Computed values

Q: What does ωB97X give for ordered ZnSe₀.₅Te₀.₅ (Pmm2, no. 25)?
A: The computed energy band gap is 6.17 eV.
Measurements on ZnSe0.5Te0.5 (alloy, F-43m) find a band gap of 2.3 eV.

Task: estimate the MACE-MPA-0 (machine-learned potential) result for Pd₃Si₂ (R-3m, no. 166) ((0001) biaxial strain, ε = -2.4%) (remark: without LO-TO splitting).
Answer: highest optical phonon frequency at Γ 337 1/cm